formula; case; functional; remark; result
dipolar dissociation (DD) channel e⁻ + CH2BrI → I⁻ + [CH2Br]⁺ + e⁻ (gas phase); -; CCSD(T)//ωB97X-D3(BJ); not checked against measurements; thermodynamic threshold (T = 0 K) 7.72 eV
amorphous In-Ga-Zn oxide (In:Ga:Zn = 1:3:2); "O atom (bonded to 1 In, 2 Ga and 1 Zn; 3.57 Å from the defect) at interstitial H (charge -1; as H on metal; nearest metals Zn at 1.6 Å, Ga at 2.2 Å, Zn at 2.7 Å, Ga at 2.9 Å and In at 3.0 Å)"; r2SCAN; "not checked against measurements; a learned potential made the glass; usually not the lowest form at this charge; without the cell's charged background, about 0.2 eV higher per unit of positive charge; with the core hole its sign may differ"; "initial-state ΔBE(O 1s) vs. the O mean in the defect-free film -0.28 eV; initial-state O 1s core-level binding energy shift relative to the same atom in the defect-free structure 0.19 eV"
amorphous gallium-zinc oxide (5:1 Ga:Zn); "O atom (bonded to 4 Ga; 3.70 Å from the defect) at interstitial H (charge -1; as H on metal; nearest metals Ga at 1.5 Å, Ga at 1.8 Å, Ga at 3.0 Å, Ga at 3.1 Å and Ga at 3.2 Å)"; LAK on r2SCAN geometries; "such values missed their lab check; a learned potential made the glass; usually not the lowest form at this charge"; nuclear quadrupole coupling constant C_Q of ¹⁷O 2.77 MHz
a free-standing (101) film of 6 cation layers cut from tetragonal (P42/nmc) ZrO2; indexed on a 3.6 × 3.6 × 5.2 Å cell, bare, doped with 2 La for Zr and 1 O vacancy per 45 Å² cell, dopants in the second cation layer; LDA on r2SCAN+rVV10 geometries; "the same calculation in r2SCAN+rVV10 missed its lab check; the doped film is only metastable; the doped film is only metastable with the dopants in the middle"; E_seg(La) relative to mid-slab sites (negative if the segregated site is preferred) -0.367 eV per La
gas-phase fragmentation pathway [IrI]⁻ → [I]⁻ + Ir; -; ωB97M-V//ωB97X-D3(BJ); "not checked against measurements; a ground state's spin is unsure"; energy change on dissociation at 0 K 1.52 eV
N occupying the oxygen site in amorphous 3:1:1 In-Ga-Zn oxide; O site, d(In–O) = 2.06, 2.06, 2.17 Å in the defect-free cell; HSE06; "a learned potential made the glass; not checked against measurements, and a related check on crystals missed; a single hole may be bound too weakly; one site in one model"; "(+1/0) CTL below the CBM 0.57 eV; (0/-1) CTL below the CBM 0.46 eV; (+1/0) CTL above the VBM 1.65 eV; (0/-1) CTL above the VBM 1.75 eV"
amorphous phase of In-Ga-Zn-O with 3:2:1 cation stoichiometry; "O atom (bonded to 1 In, 1 Ga and 1 Zn; 2.85 Å from the defect) at an O vacancy holding two H (charge +2; as one H on metal and a hydroxyl; the missing O was bonded to 2 In, 1 Ga and 1 Zn; nearest metals Ga at 1.9 Å, Zn at 2.4 Å, In at 2.7 Å, In at 3.0 Å and In at 3.7 Å)"; HSE06 on r2SCAN geometries; "such values missed their lab check; a learned potential made the glass"; nuclear quadrupole coupling constant C_Q of ¹⁷O 5.55 MHz
SiHMe3 adsorbed on amorphous Si3N4 with 4.3 NH2 and 4.3 NH per nm²; non-dissociative adsorption, θ = 0.86 nm⁻²; r2SCAN+rVV10; "one small patch, and a learned potential made the glass; the surface is metastable, as it has a lower form; at best metastable, as a reacted form is lower in r2SCAN+rVV10"; shortest nonbonded H···Si distance between adsorbate H and surface Si 2.98 Å